PBEsol ΔSCF on r2SCAN+rVV10 geometries gives a surface In atom (bonded to 5 O, and to Cl of the adsorbate; 0.8 Å below the adsorbate-free surface's top heavy atom) beside reacted ZrCl4 (split into Cl3Zr (on In and O) and Cl (on In)) on bixbyite In2O3 exposing an adsorbate-free (111) plane (coverage 0.56 per nm²) (remark: its lab check passed, but had no case like this; its calibration, in a metal, may not carry over; other products may be lower) a BE(In 3d5/2) relative to E_vac of the surface prior to adsorption (single-line experimental calibration) of 449.24 eV.